- In4GaBP6 (space group C222), on the lattice of In4GaBAs6: HSE06 hybrid DFT calculated smallest direct gap 0.804 eV
- L21 MnCo₂Al: AM05 cell volume per atom 11.1 Å³/atom
- LaYMn₂Fe₂P₄ (space group C222): SCAN DOS near EF (about ±0.2 eV) 0.570 states/eV per atom
- MgLaAg₂Hg₂ (space group P3̄m1): PET-MAD-S 1.6 (machine-learned potential) (remark: without LO-TO splitting) highest-frequency Γ mode without LO–TO splitting 179 1/cm
- CsScGeBr₆ (space group P312), shear strain of +4.5% between the [112̄0] and [0001] directions: r2SCAN meta-GGA softest optical mode frequency at q = 0 (negative if unstable) 20.62 1/cm, average ε∞ 3.358, long-wavelength index of refraction (isotropic average) 1.833
- Sm₂Rh₆BC (space group Fm3̄m): DFT (PBEsol) magnetization M 0.98 Bohr magnetons per atom
- Bi2TaNbO8 (space group P2): DFT (PBEsol) me* 1.32 m_0
- MnZnGa (space group P4/nmm): SevenNet-0 (machine-learned potential) softest optical mode frequency at q = 0 (negative if unstable) 90.17 1/cm
- AsSCl (space group P3m1): PET-MAD-S 1.6+D3(BJ) (machine-learned potential) softest optical mode frequency at q = 0 (negative if unstable) 87.11 1/cm
- FeMoAl (space group P-3m1): GAM (remark: not the ground state) cell volume per atom 14.0 Å³/atom
- ordered BaMgAl₀.₅Ga₂.₅ (space group C222): HSE06 hybrid DFT calculated Eg 0.00 eV
- wolframite-type scandium niobate, (001) in-plane biaxial strain of +3%: CHGNet 0.3.0 (machine-learned potential) cell volume per atom 12.5 Å³/atom